Task: estimate the r2SCAN result for the (211) surface of L10 RhTi.
Answer: surface energy σ 2.07 J/m2

Q: What does r2SCAN give for the (10-2) surface of CsSbS2 (space group P21/c)?
A: The surface energy σ is 0.17 J/m2.

Task: estimate the r²SCAN+rVV10 result for the (105) surface of AgGe2Te3 (space group Immm).
Answer: surface energy σ 0.44 J/m2

Q: What does r2SCAN give for the (012) surface of Al4CoMg (space group Pmma) (spin-restricted)?
A: The surface energy σ is 1.28 J/m2.

Q: What does r2SCAN give for the (100) surface of ordered Hf0.125Zr0.875N (space group Fm-3m)?
A: The surface energy σ is 1.60 J/m2.

Task: estimate the r²SCAN+rVV10 result for the (0001) surface of Na2MgSn (space group P63/mmc).
Answer: surface energy σ 0.32 J/m2

Q: What does r2SCAN give for the (001) surface of PdNiGe (space group Pnma) (spin-restricted)?
A: The surface energy σ is 1.58 J/m2.

Task: estimate the r²SCAN+U+rVV10 result for the (311) surface of Ni2SiO4 spinel.
Answer: surface energy σ 2.22 J/m2

Task: estimate the r2SCAN result for the (211) surface of Ag5Li8 (space group I-43m).
Answer: surface energy σ 0.71 J/m2

Q: What does r2SCAN give for the (0001) surface of Cu6Ge (space group R-3)?
A: The surface energy σ is 1.28 J/m2.

Q: What does r2SCAN give for the (001) surface of Pd7Mn3 (space group C2/m)?
A: The surface energy σ is 1.79 J/m2.

Q: What does r2SCAN give for the (106) surface of AgCdGaTe3 (space group I-42d)?
A: The surface energy σ is 0.31 J/m2.

Q: What does r²SCAN+rVV10 give for the (11-20) surface of CdMg2TeSe2 (space group P63mc)?
A: The surface energy σ is 0.45 J/m2.

Q: What does r2SCAN give for the (01-13) surface of Ho2TeS2 (space group P-3m1)?
A: The surface energy σ is 0.60 J/m2.

Task: estimate the r²SCAN+rVV10 result for the (230) surface of ordered MgTe0.25Se0.75 (space group Pmn21).
Answer: surface energy σ 0.55 J/m2

Q: What does r2SCAN give for the (301) surface of filled skutterudite Ru4TbP12?
A: The surface energy σ is 1.57 J/m2.